DFT (PBE) gives trigonal ordered In₀.₅Ga₀.₅P₀.₅As₀.₅ (space group P3m1) a lattice constant a of 4.120 Å and a lattice constant c of 13.68 Å.

DFT (PBEsol) gives the (001) surface of MnTe2 (space group Pa-3) (6.3 Å film) a work function of 4.39 eV.